CoLa<sub>3</sub> (001) [Pnma], 9.7 Å film by AM05 (remark: doubtful: it includes the strain energy of another functional's geometry) => surface energy σ 1.19 J m-2
As<sub>2</sub>Cs<sub>3</sub>Na<sub>2</sub>Rb (11-20) [P3m1], 8.1 Å film by WC (remark: doubtful: it includes the strain energy of another functional's geometry) => surface energy σ 0.36 J m-2
MoCo3Al2 [P4/mmm], (101) surface, 10.5 Å film by DFT-PBEsol => surface energy σ 3.07 J m-2
LiRaAgAs2 [I-4m2], (100) surface, 9.2 Å film by DFT-HSE06 (remark: doubtful: it includes the strain energy of another functional's geometry) => surface energy σ 0.72 J m-2
AgAlCu (010) [P2<sub>1</sub>/m], 11.0 Å film by DFT-PBEsol => surface energy σ 1.09 J m-2
Ru<sub>5</sub>SiTi<sub>4</sub> (110) [P4/mmm], 8.6 Å film by DFT-PBEsol => surface energy σ 2.62 J m-2
ordered Ba<sub>1.5</sub>Ca<sub>0.5</sub>Mg (110) [P4/mmm], 9.0 Å film by DFT-r2SCAN => surface energy σ 0.42 J m-2
FePt<sub>2</sub> (10-10) [P-62m], 19.1 Å film by EAM (force field) => surface energy σ 2.41 J m-2
rutile plumbic oxide (100), 10.0 Å film by DFT-PBEsol => surface energy σ 0.83 J m-2
CNTaW (11-20) [P-6m2], 7.3 Å film by PET-OMAD-S (machine-learned potential) => surface energy σ 3.19 J m-2
CoTeY<sub>3</sub> (110) [P2<sub>1</sub>/m], 3.5 Å film by DFT (LDA) (remark: doubtful: it includes the strain energy of another functional's geometry) => surface energy σ 1.20 J m-2
C<sub>2</sub>UW (001) [Pnma], 11.0 Å film by PET-MAD-S 1.6 (machine-learned potential) => surface energy σ 2.79 J m-2
Cs<sub>3</sub>F<sub>6</sub>Ir (010) [C2/m], 12.8 Å film by DFT-HSE06 => surface energy σ 0.24 J m-2
CaNi2Cu4 [I4/mmm], (101) surface, 7.6 Å film by DFT-r2SCAN => surface energy σ 1.73 J m-2
GeNi<sub>5</sub> (100) [C2/m], 11.0 Å film by DFT-r2SCAN => surface energy σ 2.32 J m-2
Cd<sub>2</sub>MgSTe<sub>2</sub> (010) [Cm], 11.0 Å film by DFT-r2SCAN => surface energy σ 0.33 J m-2
BiF<sub>3</sub> (bismuth(III) fluoride) [Cmcm], (100) surface, 9.5 Å film by DFT-HSE06 => surface energy σ 0.41 J m-2
MgCeCu2 [P63/mmc], (10-10) surface, thickness t = 3.9 Å by DFT-r2SCAN (remark: doubtful: it includes the strain energy of another functional's geometry) => surface energy σ 1.50 J m-2
GdKNaO<sub>5</sub>Ta (100) [P4/nmm], 11.3 Å film by DFT-r2SCAN => surface energy σ 0.83 J m-2
Ag<sub>2</sub>In<sub>3</sub> (100) [C2/m], 9.0 Å film by DFT-HSE06 (remark: doubtful: it includes the strain energy of another functional's geometry) => surface energy σ 0.38 J m-2
InBiTe2 [R-3m], (11-20) surface, 4.5 Å film by PET-OMat-S (machine-learned potential) => surface energy σ 0.17 J m-2
AlGa<sub>2</sub>Pt<sub>2</sub> (0001) [P-3m1], 10.3 Å film by MS-PBEl (remark: doubtful: it includes the strain energy of another functional's geometry) => surface energy σ 1.19 J m-2
Cu<sub>3</sub>Ni<sub>2</sub>Pt (0001) [R-3m], 6.3 Å film by r2SCAN+rVV10 => surface energy σ 1.81 J m-2
CaCoRuSi<sub>2</sub> (100) [I-4m2], 10.0 Å film by MS-B86bl (remark: doubtful: it includes the strain energy of another functional's geometry) => surface energy σ 1.94 J m-2
CdNiF4 [Cmmm], (100) surface, 10.4 Å film by vdW-DF2 (remark: doubtful: it includes the strain energy of another functional's geometry) => surface energy σ 0.70 J m-2
FeNi<sub>8</sub>Pt<sub>2</sub> (100) [C2/m], 6.2 Å film by HISS (remark: doubtful: it includes the strain energy of another functional's geometry) => surface energy σ 1.73 J m-2
CCo<sub>4</sub>Ga<sub>2</sub>Mn<sub>2</sub> (101) [I4/mmm], 12.6 Å film by DFT-HSE06 (remark: doubtful: it includes the strain energy of another functional's geometry) => surface energy σ 1.30 J m-2
RuRh2Ga3 [P4/mmm], (101) surface, 8.5 Å film by DFT-r2SCAN => surface energy σ 2.17 J m-2
H<sub>2</sub>SSeY<sub>2</sub> (11-20) [P-3m1], 7.5 Å film by DFT-HSE06 => surface energy σ 1.00 J m-2
ordered Cd<sub>0.2</sub>Zn<sub>0.8</sub>S (100) [Imm2], 5.8 Å film by DFT-r2SCAN => surface energy σ 0.55 J m-2
AlZr<sub>4</sub> (001) [I4/m], 6.4 Å film by r2SCAN+rVV10 (remark: doubtful: it includes the strain energy of another functional's geometry) => surface energy σ 1.77 J m-2
Al<sub>5</sub>CuNi<sub>2</sub>Ti<sub>2</sub> (100) [P4/mbm], 4.3 Å film by MACE-MPA-0 (machine-learned potential) => surface energy σ 1.74 J m-2